{"formula": "Fe₇Rh₄Ni₃", "sg": "Pm, No. 6", "xc": "PBEsol", "⟨d⟩ from the Rh site to its 12 NNs [angstrom]": 2.574}